formula & space group & case & theory & remark & result \\
\hline
Ga3AlP4 & Amm2 & -0.75% biaxial strain in the (001) plane & DFT (PBEsol) & - & energy relative to the unstrained structure 1.079 meV per atom; average in-plane normal stress (+ tensile, − compressive) -1.056 GPa \\
CaPbZrTiO6 & Pm, no. 6 & (010)-plane biaxial strain: +3%, cell clamped out of plane & DFT (PBEsol) & - & energy relative to the unstrained structure 14.97 meV per atom; average in-plane normal stress (+ tensile, − compressive) 5.524 GPa \\
MgCdZnO3 & P3m1 & -1% biaxial strain in the (11-20) plane & DFT-LDA & - & energy relative to the unstrained structure 1.970 meV per atom; average in-plane normal stress (+ tensile, − compressive) -3.015 GPa \\
Ga3AlN4 & Pmc21, no. 26 & under uniaxial strain of +3% in the [100] direction, other dimensions fixed & PET-OMAD-S (machine-learned potential) & - & energy relative to the unstrained structure 10.03 meV per atom; tension-positive uniaxial stress 9.373 GPa \\
MnSe & R-3m & +1.5% biaxial strain in the (0001) plane, other dimensions held & PET-OMat-S (machine-learned potential) & - & energy relative to the unstrained structure 3.050 meV per atom; average in-plane normal stress (+ tensile, − compressive) 1.655 GPa \\
Si4CGe3 & Amm2, no. 38 & under uniaxial strain of -1.6% in the [010] direction & PET-OMat-S (machine-learned potential) & - & energy relative to the unstrained structure 2.366 meV per atom; tension-positive uniaxial stress -2.370 GPa \\
SnSi6C7 & R3m, no. 160 & (11-20)-plane biaxial strain: +2%, cell clamped out of plane & MACE-MPA-0 (machine-learned potential) & - & energy relative to the unstrained structure 13.72 meV per atom; average in-plane normal stress (+ tensile, − compressive) 9.284 GPa \\
CdTe & - & under uniaxial strain of +1.2% in the [001] direction & DFT (PBEsol) & - & energy relative to the unstrained structure 0.354 meV per atom; tension-positive uniaxial stress 0.307 GPa \\
Hf3VCN3 & Amm2, no. 38 & under +3% shear between [010] and [001] & PET-OMat-S (machine-learned potential) & - & energy relative to the unstrained structure 4.395 meV per atom; shear component of the stress tensor 4.171 GPa \\
Pd & - & biaxial ε∥ = +1%, (001) plane & GFN1-xTB (tight binding) & - & energy relative to the unstrained structure -0.130 meV per atom; average in-plane normal stress (+ tensile, − compressive) 0.237 GPa \\
GeTi3O8 & P312, no. 149 & under uniaxial strain of -3% in the [0001] direction & r2SCAN meta-GGA & - & energy relative to the unstrained structure 4.692 meV per atom; tension-positive uniaxial stress -2.093 GPa \\
InGa3AlSb5 & R3m, no. 160 & biaxial ε∥ = -1%, (0001) plane & PET-OMAD-S+D3(BJ) (machine-learned potential) & - & energy relative to the unstrained structure 1.925 meV per atom; average in-plane normal stress (+ tensile, − compressive) -1.078 GPa \\
Pd3Ag3Sn2 & Pmm2, no. 25 & (001)-plane biaxial strain: +3%, cell clamped out of plane & DFT (PBE) & doubtful & energy relative to the unstrained structure 21.33 meV per atom \\
InGaSeTe & Ima2, no. 46 & biaxial ε∥ = -0.75%, (001) plane & DFT (PBE) & - & energy relative to the unstrained structure 0.558 meV per atom; average in-plane normal stress (+ tensile, − compressive) -0.367 GPa \\
AlBN2 & R3m & -0.5% uniaxial strain along [0001] & PET-MAD-S 1.6+D3(BJ) (machine-learned potential) & - & energy relative to the unstrained structure 0.448 meV per atom; tension-positive uniaxial stress -3.541 GPa \\
MnNi3O4 & P2/m & +2% biaxial strain in the (001) plane & SevenNet-l3i5 (machine-learned potential) & - & energy relative to the unstrained structure 7.422 meV per atom; average in-plane normal stress (+ tensile, − compressive) 5.805 GPa \\